1. Au0.238Pt0.762Al2 in Fm-3m, random alloy: r2SCAN meta-GGA energy of formation -0.9 eV per atom
2. C3Fe3Hf2V4 in C2/c, monoclinic: r2SCAN meta-GGA energy of formation -0.5 eV per atom
3. LaTi1.5Cr0.5Al20 in Fd-3m, cubic, random solid solution: r2SCAN meta-GGA energy of formation -0.2 eV per atom
4. LaxY1−xVO4 (x = 0.5) in I41/amd, tetragonal, random solid solution: r2SCAN meta-GGA energy of formation -3.3 eV per atom